| formula | space group | case | functional | remark | result |
|---|---|---|---|---|---|
| Ga3NPSb | P3m1, #156 | shear strain of +2.25% between the [0001] and [11-20] directions | rVV10 | - | DOS within ~0.2 eV of EF 0.169 states/eV per atom |
| ScZrN2 | R-3m, #166 | - | r2SCAN | - | DOS within ~0.2 eV of EF 0.241 states/eV per atom; ⟨vF⟩ 8.157 10⁵ m/s; polarization-averaged intraband plasma energy 6.525 eV; unscreened plasma energy in the basal plane 6.625 eV; c-axis unscreened plasma energy 6.320 eV; direction-averaged ρλ 10.43 10⁻¹⁶ Ω m² |
| InBi | P4/nmm, #129 | (001) in-plane biaxial strain of +1.6% | r2SCAN | doubtful: it relaxed to a cell whose proportions differ from the given one's by over 8% | DOS within ~0.2 eV of EF 0.277 states/eV per atom; ⟨vF⟩ 6.554 10⁵ m/s; strain-induced change in total energy 1.807 meV atom⁻¹; mean biaxial stress (tension positive) 0.578 GPa |
| In2Ga2N3Sb | R3m, #160 | at 4 GPa | PBEsol | - | DOS within ~0.2 eV of EF 0.170 states/eV per atom |
| ZrNbCSi | P-3m1, #164 | - | WC | - | DOS within ~0.2 eV of EF 0.402 states/eV per atom |
| BaPdCdGa | R3m, #160 | uniaxial strain ∥ [0001]: -2% | vdW-DF3-opt2 | - | DOS within ~0.2 eV of EF 0.643 states/eV per atom; ⟨vF⟩ 4.485 10⁵ m/s |
| ScTa2Zn6 | P6/mmm, #191 | - | LAK | - | DOS within ~0.2 eV of EF 0.515 states/eV per atom |
| LaTiGaGe2 | I-4m2 | - | r2SCAN | doubtful: the average over energy may be far from the value at the Fermi level itself, and can even change the other way | DOS within ~0.2 eV of EF 0.696 states/eV per atom |
| Sc2NiGa3 | P3m1 | - | r²SCAN+rVV10 | - | DOS within ~0.2 eV of EF 0.546 states/eV per atom |
| ordered ScP0.25As0.75 | Cmmm, #65 | uniaxial strain ∥ [010]: +1.5% | r²SCAN+SOC | - | DOS within ~0.2 eV of EF 0.103 states/eV per atom; strain-induced change in total energy 2.581 meV atom⁻¹; uniaxial stress σ (positive in tension) 2.716 GPa |
| LaPdSi | I41md, #109 | uniaxial strain ∥ [110]: +0.75% | PBEsol | - | DOS within ~0.2 eV of EF 0.624 states/eV per atom; strain-induced change in total energy 0.322 meV atom⁻¹; uniaxial stress σ (positive in tension) 0.656 GPa |
| SrFe2PAs | I4mm | - | r2SCAN | - | DOS within ~0.2 eV of EF 0.535 states/eV per atom; Hill shear modulus 53.52 GPa; VRH-averaged elastic modulus E 134.6 GPa; second-order elastic constant C11 209.0 GPa; second-order elastic constant C12 62.21 GPa; second-order elastic constant C13 66.29 GPa |
| Hf3VCN2 | I4mm | - | HSE06 | - | DOS within ~0.2 eV of EF 0.349 states/eV per atom |
| LaTaNbCu2 | I-4m2, #119 | lattice fixed to that of LaTaNbIr2 | SCAN | - | DOS within ~0.2 eV of EF 1.287 states/eV per atom |
| PdAuO2 | R-3m | on the lattice of PdGaO2 | LDA | - | DOS within ~0.2 eV of EF 0.724 states/eV per atom; ⟨vF⟩ 3.799 10⁵ m/s |
| VAl | Cm, #8 | - | BEEF-vdW | - | DOS within ~0.2 eV of EF 0.812 states/eV per atom |
| rock-salt TaC | Fm-3m | +3% uniaxial strain along [111] | N12 | - | DOS within ~0.2 eV of EF 0.308 states/eV per atom; ⟨vF⟩ 9.511 10⁵ m/s; uniaxial stress σ (positive in tension) 13.89 GPa |
| ReSeTe | Pm | - | LDA | - | DOS within ~0.2 eV of EF 0.272 states/eV per atom |
| La3AlO | Pm-3m, #221 | shear strain of +1.12% between the [110] and [001] directions | mBEEF | - | DOS within ~0.2 eV of EF 0.621 states/eV per atom; strain-induced change in total energy 0.301 meV atom⁻¹; shear stress σs 0.361 GPa |
| In2Te3 | R-3c, #167 | lattice fixed to that of Sc2Te3 | PBEsol | - | DOS within ~0.2 eV of EF 0.076 states/eV per atom |
| RuRh | P4/nmm | - | MGGAC | - | DOS within ~0.2 eV of EF 1.025 states/eV per atom; ⟨vF⟩ 5.742 10⁵ m/s |
| TiCuSi2 | P4/nmm, #129 | - | r²SCAN+SOC | - | DOS within ~0.2 eV of EF 0.468 states/eV per atom |
| La2PdCu | P4/mmm, #123 | - | PBEsol+SOC | - | DOS within ~0.2 eV of EF 1.021 states/eV per atom |
| Li3Sn | Fm-3m, #225 | at 3 GPa | AM05 | - | DOS within ~0.2 eV of EF 0.291 states/eV per atom; ⟨vF⟩ 8.884 10⁵ m/s |